Calculations on an isolated [100] wire in vacuum, 0.47 nm in diameter, of Os1 Si1 in Pm-3m (4-atom Os2Si2 repeat unit) with DFT-r2SCAN (remark: magnetic here, unlike the bulk, perhaps spuriously; another spin state competes) yield a maximum atomic magnetic moment of 0.09 Bohr magnetons, a min. on-site moment μ_min (negative if antiparallel to μ_max) of 0.08 Bohr magnetons and a sum of local magnetic moments per 4-atom cell of 0.34 Bohr magnetons.